| Crystal | Symmetry | Case | Theory | Result |
|---|---|---|---|---|
| TiZr2Ta5Si4 | Cmm2, no. 35 | -3% axial strain in the [010] direction | PBEsol+SOC | mean density of states in a window of roughly ±0.4 eV centred on EF 0.589 states/eV per atom |
| PbSi5C3Ge3 | P3m1, no. 156 | +0.75% axial strain in the [1-100] direction | GFN1-xTB (tight binding) | mean density of states in a window of roughly ±0.4 eV centred on EF 0.107 states/eV per atom; elastic strain energy 0.354 meV/atom; longitudinal stress in uniaxial tension (+) or compression (−) 0.940 GPa |
| NbPBr | P-6m2, no. 187 | -1% (0001) biaxial strain | LDA | mean density of states in a window of roughly ±0.4 eV centred on EF 0.663 states/eV per atom |
| TaWSe4 | P-3m1 | +0.8% uniaxial strain along [1-100] | LDA | mean density of states in a window of roughly ±0.4 eV centred on EF 0.339 states/eV per atom |
| L10 PdFe | P4/mmm, no. 123 | spin-unpolarized | GGA-PBE | mean density of states in a window of roughly ±0.4 eV centred on EF 2.166 states/eV per atom |
| Pt5Ni3Ge2Si6 | Pm, no. 6 | +2.25% axial strain in the [100] direction | r²SCAN | mean density of states in a window of roughly ±0.4 eV centred on EF 0.290 states/eV per atom |
| Ta2Mo2Ge3Si5 | Amm2, no. 38 | - | RPBE | mean density of states in a window of roughly ±0.4 eV centred on EF 0.288 states/eV per atom |
| ordered Si3.5Ge1.5C2 | R3m, no. 160 | - | GFN1-xTB (tight binding) | mean density of states in a window of roughly ±0.4 eV centred on EF 0.265 states/eV per atom |